r²SCAN predicts that a Ge dangling bond (backed by three O) near the interface of GeO2 on Ge(001) (3.7 Å into the amorphous GeO2 from interface 2, total charge 0, reaction: Ge-H + NH3 → Ge-NH2 + H2) (remark: one path at one site in one model; the bonds that change differ from those named; the products have a lower arrangement; not checked against measurements) has an energy of the final state relative to the initial state of 0.29 eV. r²SCAN gives a silicon dangling bond with two O back-bonds and one Si back-bond near the SiO2/Si(111) interface (1.4 Å into the amorphous SiO2 from interface 1, total charge 0, reaction: Si• + HCl → Si-Cl + H) (remark: one path at one site in one model; the released atom ends up bonded, not free; the start was held apart, and is no minimum; the path dips below its start; not checked against measurements) an energy of the final state relative to the initial state of -1.32 eV.